Computed values

## clean Ge(001)-2×1, reaction P (second layer) + Ge (top layer) → P (top layer) + Ge (second layer) (direct exchange between the top two layers; the two bonded atoms swap places directly, with no adatom or vacancy to help), 2.56 nm² cell
rev-vdW-DF2//r2SCAN+rVV10 results
remark: not checked against measurements; its electronic state is in doubt
activation barrier (from an intermediate): 1.32 eV
reverse barrier: 1.36 eV
overall barrier (largest rise from any state to a later one): 1.32 eV

## Y,Gd-codoped polar orthorhombic (Pca2_1) HfO2 with Y on 3.12% and Gd on 3.12% of the cation sites and compensating vacancies on 1.56% of the O sites, zero stress, one Hf30YGdO63 special quasirandom structure (SQS)
r2SCAN+rVV10 results
remark: not checked against measurements
lattice constant a: 5.248 Å
lattice constant b: 5.034 Å
lattice constant c: 5.073 Å